Crystal  Symmetry  Case  Theory  Remark  Result
GaAs  F-43m  interstitial Ni at the As core of the Frank partial of vacancy type, Burgers vector 1/3⟨111⟩, line along ⟨110⟩, fault plane (111), lowest core structure found, one defect per 16.0 Å of line  HSE06 on r2SCAN geometries  not checked against measurements  stable q (core site, EF − EV = Eg/2) 1 e; lowest-formation-energy charge state in the bulk crystal, EF at midgap 0.00 e; charge transition level ε(+1/0) in the bulk, relative to the VBM 0.60 eV
reaction Ti(CH3CH(CH3)O)4* → Ti(CH3CH(CH3)O)3(CH3C(CH3)O)* + H* on Si-terminated C54-TiSi2(111) precovered with 3.3 N(CH3)2 per nm²  -  supercell area of 1.82 nm²  harmonic transition-state theory on RPBE//rev-vdW-DF2  may be too fast, as any rise to the separated fragments isn't counted  common logarithm of the reaction probability per surface collision from the gas phase at 300 °C, layer blocking not included -23.2
wurtzite AlN  P6₃mc  Y–Si defect pair (YAl–SiAl), defect charge -1, C1 point symmetry  r²SCAN  -  average distance between the defect Si atom and 3 neighboring N atoms 1.824 angstrom; total spin moment m_spin 0 μ_B
Ta2C  P-3m1  Ge on C's site  r²SCAN  not checked against measurements  solution energy of Ge relative to bulk Ge and diamond 5.13 eV
amorphous InGaO_x (In/Ga = 1/2)  -  O atom (neighbours Ga at 1.98 Å (which has 6 O), In at 2.12 Å (5 O), In at 2.12 Å (5 O), Ga at 2.34 Å (5 O)), quenched sample no. 2, free of defects, convolved with a 1 eV broadening function, energies calibrated on the observed peak of ZnO  LAK with a full core hole on r2SCAN geometries  not checked against measurements; a learned potential made the glass  X-ray absorption cross-section σ at O K-edge peak 1 of 3 0.65 Mb; O K-edge XAS peak cross-section (peak 2 of 3) 0.82 Mb; O K-edge XANES peak cross-section (peak 3 of 3) 0.86 Mb
gas-phase reaction Al(C₂H₅)(CH₃O)₂ + CH₃OH → Al(CH₃O)₃ + C₂H₆  -  -  ωB97M-V//ωB97X-D3(BJ)  -  enthalpy of reaction at 298 K -134.9 kJ/mol; reaction Gibbs free energy (T = 100 °C, p = 1 bar) -126.7 kJ/mol; reaction Gibbs free energy (T = 200 °C, p = 1 bar) -124.1 kJ/mol; reaction Gibbs free energy (T = 300 °C, p = 1 bar) -121.4 kJ/mol; reaction Gibbs free energy (T = 400 °C, p = 1 bar) -118.5 kJ/mol
NbC  Fm-3m  tensile loading in the [111] direction, uniaxial stress state  r²SCAN  past the first instability in r2SCAN  true tensile stress at 12.5% strain 50.4 GPa; true tensile stress at 15% strain 58.2 GPa; true tensile stress at 17.5% strain 64.9 GPa; true tensile stress at 20% strain 70.3 GPa; true tensile stress at 22.5% strain 74.5 GPa; true tensile stress at 25% strain 77.5 GPa
InP(110) (clean surface)  -  reaction H2O(g) → OH* + H* (dissociative adsorption; OH goes to the In atom and H to the P atom) at two top atoms that face each other across a trough (bare In and bare P), cell area 1.47 nm²  r2SCAN+rVV10  -  change in the supercell dipole moment along the outward surface normal from the pre-reaction surface to the TS 0.15 e Å; Δμz (outward), adsorbed-product state minus pre-step surface 0.09 e Å
PtAl2  Fm-3m  free-standing 0.56 nm diameter [110] nanowire, 6 atoms per repeat, as Al4Pt2  r²SCAN  partly reconstructed from the ideal cut  DOS at EF 0.691 states/(eV atom)
Ba-site-substituted BaTiO₃ in the perovskite structure (1 Zn per 8 f.u.)  -  space group P4mm, zero stress  r2SCAN+rVV10  not checked against measurements  mean barium–ligand distance 2.822 angstrom; shortest nearest-neighbour bond length at Ba sites 2.702 angstrom; Ba effective coordination number 11.5; max. Ba displacement from ideal site 0.27 angstrom; mean zinc–ligand distance 2.051 angstrom; shortest nearest-neighbour bond length at Zn sites 2.051 angstrom
the reaction Ta(CH3O)4N* → Ta(CH3O)4* + N* on N-terminated ε-TaN(10-11)  -  -  RPBE//rev-vdW-DF2  the saddle has no imaginary mode on a rigid slab; the barrier may be too low, as DFT didn't follow the whole path  Ea from the adsorbed reactant 0.95 eV
P-substituted SnO₂ (P42/mnm, 2.08% of the Sn sublattice, dopant concentration 5.7×10²⁰ cm⁻³)  -  periodic charge-neutral doping, pristine r2SCAN lattice constants, SOC not included  LAK on r2SCAN geometries  not checked against measurements  EV(doped) − EV(undoped) with the host cores aligned 0.048 eV; spectral weight PKm(k) of the valence band edge state 91 %; P character of the VBM 0.0 %; ΔEC on doping (host-core aligned) -0.132 eV; spectral weight PKm(k) of the conduction band edge state 97 %; P character at the bottom of the conduction band 1.6 %
Co  Fm-3m  adsorbed atomic O on the (111) surface, unreconstructed, with the B step (close-packed, with a triangular microfacet), on the vicinal (332) surface with terraces 11.3 Å wide, one O per 7.3 Å of step, with O at the step, bonded to 1 Co of the step's edge  PBEsol  -  atomic magnetic moment of oxygen 0.3 μ_B
Mn adatom (single, isolated) on monolayer h-BN  -  -  transition-state theory on HSE06//r2SCAN+rVV10  the same calculation in r2SCAN+rVV10 missed its lab check on barriers; the prefactor is assumed, and may be tenfold off; only a scale, as the barrier is under 3 kT  hop frequency per pathway in the easiest direction at 25 °C 3.7e+12 s⁻¹; hop frequency per pathway in the easiest direction at 100 °C 5.2e+12 s⁻¹; hop frequency per pathway in the easiest direction at 250 °C 8.2e+12 s⁻¹; hop frequency per pathway in the easiest direction at 400 °C 1.1e+13 s⁻¹
ordered Hf₀.₅Zr₀.₅O₂  Pc  vacancy–Y defect pair (VO–YHf), polar orthorhombic phase, alternating Hf/Zr (001) layers, charge state -1, O site coordinated by 2 Hf (2.12–2.24 Å) and 2 Zr (2.15–2.26 Å)  r²SCAN  such values missed their lab check  O 1s binding energy shift relative to defect-free bulk in the initial-state approximation (single atom 3.2 Å from the defect centre) -0.13 eV; initial-state O 1s ΔBE referenced to the defect-free host (1 atom, distance to defect center 3.3 Å, algebraic minimum over 2 nonequivalent sites at that distance) -0.35 eV; O 1s BE shift vs. defect-free bulk in the initial-state approximation (single atom 3.3 Å from the defect centre, higher-valued of 2 environments at this distance) -0.03 eV; initial-state O 1s core-level shift (CLS) in binding energy vs. pristine bulk, mean over 2 atoms 3.4 Å from the defect centre -0.04 eV
clean (010) surface of β-Ga₂O₃  -  surface Ga atom (bonded to 5 O; 1.7 Å below the adsorbate-free surface's top heavy atom) beside reacted B2H6 (split into B2H5 (on O) and H (on Ga)), θ = 0.73 nm⁻²  HSE06 ΔSCF on r2SCAN+rVV10 geometries  its lab check passed, but had no case like this; the surface is metastable, as it has a lower form; other products may be lower  Ga 2p3/2 core-level shift with respect to the substrate line 0.06 eV